Ta2Nb5 [I4/mmm], (110) surface, 11.6 Å film | HSE06 hybrid DFT | calculated bandgap: 0.00 eV
Mg₈O₂AsS₅ [Cm], distant dopant pair | HSEsol | calculated maximum gap around the Fermi energy: 1.411 eV | calculated energy separation between the highest filled and lowest empty states: 1.082 eV | total spin moment per cell: 2 Bohr magnetons | maximum site-projected spin moment: 0.465 Bohr magnetons
Sr₂Pd₃ [Cmce] | OFR2 (remark: doubtful: it includes the strain energy of another functional's geometry) | formation energy from the elements: -0.59 eV atom⁻¹
Ca2RuCuO6 [R3] | SevenNet-l3i5 (machine-learned potential) | atomic volume: 12.1 A^3/atom
Al₄SbTe₃ [I4/mmm] | PET-MAD-S 1.6 (machine-learned potential) | compression modulus: 65 GPa
FeSi-type ruthenium monosilicide, Fe substituting for Si (Fe_Si), 1/16 substitution | vdW-DF2 | total spin moment per cell: 4.001 Bohr magnetons | maximum site-projected spin moment: 2.909 Bohr magnetons
δ-TaNO | r2SCAN meta-GGA | Voigt–Reuss–Hill shear modulus: 74.41 GPa | E_VRH: 200.8 GPa | elastic stiffness coefficient c11: 488.6 GPa | elastic stiffness coefficient c12: 129.7 GPa | elastic stiffness coefficient c13: 163.0 GPa | elastic stiffness coefficient c33: 230.6 GPa
CaMgF₄ [I4₁md] | HSE06+BSE | refractive index n at 589 nm with electron-hole interaction: 1.458